Neutral antisite germanium on the aluminum sublattice in EuAl₂Ge₂ in P-3m1 (30-site supercell, all Δμ = 0 relative to the elemental phases) was studied in HSE06 (remark: doubtful: it includes the strain energy of another functional's geometry), where its formation energy E_f equals 0.95 eV.

Neutral antisite scandium on the palladium sublattice (next to 8 Pd and 4 Sc) in LaScPd₆ in P4/mmm (32-site supercell, all Δμ = 0 relative to the elemental phases) was studied in r²SCAN (remark: doubtful), where its formation energy E_f equals -0.75 eV.

Within r2SCAN+SOC, a neutral C vacancy in Nb4GeC2Sb in P-6m2 (32-atom cell, from the pure elements) (remark: doubtful: it includes the strain energy of another functional's geometry) is found to have a formation energy E_f of 2.16 eV.

Neutral antisite aluminum on the gold sublattice (site 2 of 3) in Ba₄Au₃Al in Pmm2 (32-site supercell, all Δμ = 0 relative to the elemental phases) was studied in optPBE-vdW (remark: doubtful: it includes the strain energy of another functional's geometry), where its formation energy E_f equals 1.38 eV.

Within r²SCAN, a neutral lanthanum-site vacancy (8-fold site) in La₃InSn₃ in P-1 (28-site supercell, all Δμ = 0 relative to the elemental phases) is found to have a formation energy E_f of 2.90 eV.

Within PET-MAD-S 1.6 (machine-learned potential), neutral antisite aluminum on the boron sublattice (site 1 of 3) in Ga₃Al₂B₃P₈ in P222 (32-site supercell, all Δμ = 0 relative to the elemental phases) is found to have a formation energy E_f of -1.59 eV.

A neutral tellurium-site vacancy in La₂PTe in R-3m (28-site supercell, all Δμ = 0 relative to the elemental phases) was studied in PET-OMAD-S (machine-learned potential), where its formation energy E_f equals 3.02 eV.

Within PBEsol, a neutral Ba interstitial in NaBa3NbO6 in R-3c (44-atom cell, from the pure elements) is found to have a formation energy E_f of 3.76 eV.

Within PBEsol, a neutral sulfur-site vacancy in Sc₂SeS in P6₃/mmc (32-site supercell, all Δμ = 0 relative to the elemental phases) is found to have a formation energy E_f of 4.70 eV.

A neutral strontium-site vacancy (14-fold site) in Sr₅Ga₅Bi in P-6m2 (33-site supercell, all Δμ = 0 relative to the elemental phases) was studied in SG4 (remark: doubtful: it includes the strain energy of another functional's geometry), where its formation energy E_f equals 0.90 eV.

A neutral Ca vacancy (next to 7 Cu) in Ca4Cu3Al in Pmm2 (32-atom cell, from the pure elements) was studied in r²SCAN, where its formation energy E_f equals 1.91 eV.

Neutral antisite vanadium on the antimony sublattice in Ti₆VSb₂ in P-62m (27-site supercell, all Δμ = 0 relative to the elemental phases) was studied in HSE06 (remark: doubtful: it includes the strain energy of another functional's geometry), where its formation energy E_f equals 2.57 eV.

A neutral H interstitial in AuBiOS in Cmme (32-atom cell, from the pure elements) was studied in r²SCAN (remark: doubtful: the cell's symmetry or starting geometry may have kept it from a lower structure), where its formation energy E_f equals 1.37 eV.

A neutral indium-site vacancy (site 1 of 4) in In₄Ga₃P₇ in Cm (42-site supercell, all Δμ = 0 relative to the elemental phases) was studied in r2SCAN+D3(BJ) (remark: doubtful: it includes the strain energy of another functional's geometry), where its formation energy E_f equals 4.53 eV.

A neutral hydrogen interstitial defect in Ba₂GeNAs in P2₁/m (40-site supercell, all Δμ = 0 relative to the elemental phases) was studied in LAK (remark: doubtful: it includes the strain energy of another functional's geometry), where its formation energy E_f equals 0.24 eV.

Within r²SCAN, a neutral Sn-on-Ge antisite (site 1 of 3) in Si6Ge5Sn in P-4m2 (24-atom cell, from the pure elements) is found to have a formation energy E_f of 0.48 eV.

Within r²SCAN, a neutral tellurium-site vacancy (next to 2 Zn) in Cd₂SnZn₂Te₅ in Cm (30-site supercell, all Δμ = 0 relative to the elemental phases) is found to have a formation energy E_f of 0.83 eV.

Within MS0, a neutral barium-site vacancy in BaPd₂Al in R-3m (52-site supercell, all Δμ = 0 relative to the elemental phases) (remark: doubtful: it includes the strain energy of another functional's geometry) is found to have a formation energy E_f of 2.93 eV.

Within HSE06, a neutral rhodium-site vacancy in AgRhSnS₄ in Imma (28-site supercell, all Δμ = 0 relative to the elemental phases) (remark: doubtful: it includes the strain energy of another functional's geometry) is found to have a formation energy E_f of 6.25 eV.

A neutral magnesium self-interstitial in MgZr₃ in Pmmn (in the magnesium-rich limit, using a cell of 32 atoms) was studied in LDA (remark: doubtful: it includes the strain energy of another functional's geometry), where its formation energy E_f equals 2.45 eV.

A neutral indium self-interstitial in Cu₆InO₈Cl in Fm-3m (32-site supercell, all Δμ = 0 relative to the elemental phases) was studied in r²SCAN, where its formation energy E_f equals 0.10 eV.

Within PBEsol, neutral antisite tantalum on the zinc sublattice in TaZnAl₂ in P4/mmm (32-site supercell, all Δμ = 0 relative to the elemental phases) is found to have a formation energy E_f of 0.15 eV.

A neutral titanium-site vacancy in Ti₂TaNbC₄ in I4/mmm (32-site supercell, all Δμ = 0 relative to the elemental phases) was studied in PET-MAD-S 1.6 (machine-learned potential), where its formation energy E_f equals 6.59 eV.

Within PBEsol, neutral antisite mercury on the zinc sublattice (site 4 of 4) in Hg₂Zn₄STe₅ in Cm (36-site supercell, all Δμ = 0 relative to the elemental phases) is found to have a formation energy E_f of 0.67 eV.